Computed values

When a (100) superlattice of anatase TiO2 and SnO2 (3 and 1 cation planes in turn, stress-free, space group Pmma, the ideal anatase cell's axes) is calculated with r2SCAN+rVV10 (remark: not checked against measurements), the cell parameter a is 3.793 Å, the b is 3.852 Å, the c is 9.786 Å and the formula-unit volume is 35.74 Å³.
We ran DFT-LDA on CaTiO₃ perovskite (1 In replacing Ti, 1 H interstitial, 8-f.u. cell) (zero-stress geometry in P1, lowest-energy atomic arrangement found, axes chosen so that a_pc ≤ b_pc ≤ c_pc) (remark: not checked against measurements) and found that its cell parameter a is 3.791 Å, its b is 3.811 Å, its c is 3.813 Å, its formula-unit volume is 55.08 Å³, its ⟨B–X–B⟩ angle (B = octahedral cation, X = bridging anion) is 150.4 deg and its largest cell-angle deviation Δθ_max from 90° is 1.8 deg.
When rock salt-type ZnO:Mn (8.33% of cations) (fully relaxed, single Zn₄₄Mn₄O₄₈ SQS) is calculated with r²SCAN (remark: not checked against measurements), the unit-cell parameter a is 4.281 Å.
We ran r2SCAN+rVV10 on planar-constrained hexagonal h-Al₀.₆₇Sc₀.₃₃N with 16.7% of the cations replaced by Y (on a wurtzite-phase (0001) template at +2% epitaxial strain, single quasirandom Al₂₄Sc₁₆Y₈N₄₈ supercell) (remark: not checked against measurements) and found that its unit-cell parameter a is 3.472 Å and its lattice parameter c is 4.554 Å.
When RP Sr₅Hf₄O₁₃ (Cmc2_1, fully optimized at zero pressure, axes referred to the Ruddlesden-Popper aristotype, a ≤ b) is calculated with GGA-PBEsol, the cell parameter a is 4.078 Å, the b is 4.078 Å, the c is 37.015 Å and the formula-unit volume is 307.72 Å³.
When an anatase TiO₂ supercell of 16 formula units with 1 In and 1 V substituting for Ti (lowest-energy configuration found, zero stress, space group P1, axes of the ideal anatase cell with a ≤ b) is calculated with GGA-PBEsol (remark: not checked against measurements), the cell parameter a is 3.777 Å, the b is 3.784 Å, the c is 9.669 Å, the formula-unit volume is 34.55 Å³ and the largest cell-angle deviation Δθ_max from 90° is 0.4 deg.
We ran GGA-PBEsol on zb-ZnO:Hf with Hf on 4.17% of cation sites and compensating cation vacancies on 4.17% (fully relaxed, single Zn₄₄Hf₂O₄₈ SQS) (remark: not checked against measurements) and found that its unit-cell parameter a is 4.542 Å.